- adsorbate-free α-quartz SiO$_2$(0001) closed by ≡Si-O-Si≡ bridges, band of the symmetric C-H stretch of CH3 bonded to N (2 modes per cell) at the reacting site after the step SiMe3(NMe2) → SiMe3* + NMe2*, 1.4 nm² supercell: rev-vdW-DF2 (remark: such values missed their lab check in r2SCAN+rVV10; the product may have lower forms) harmonic vibrational frequency (intensity-weighted average) 2894 cm⁻¹